Computed values

V2Al in P42/mnm was studied in GGA-PBE, where its volume equals 14.0 Å³ per atom.

zinc-blende InAs in F-43m (+2% biaxial strain in the (001) plane) was studied in PET-OMat-S (machine-learned potential), where its energy relative to the unstrained cell equals 4.951 meV/atom and its mean in-plane stress, positive in tension equals 1.324 GPa.